crystal & space group & functional & wave-like tunneling fraction of the lattice thermal conductivity at 300 K from the Boltzmann transport equation with r2SCAN [%] & r2SCAN Boltzmann-transport lattice thermal conductivity anisotropy (highest/lowest direction) at 300 K & lattice thermal conductivity along the least conductive direction at 300 K (BTE, r2SCAN) [W/(m·K)] & average phonon linewidth-to-frequency ratio at 300 K from the Boltzmann transport equation with r2SCAN [%] & average lattice thermal conductivity at 300 K from the Boltzmann transport equation with r2SCAN [W/(m·K)] \\
\hline
Y2SrTe4 & P2/m, No. 10 & Boltzmann equation in r²SCAN+rVV10 & 3.50 & 1.77 & 2.67 & 1.19 & 3.82 \\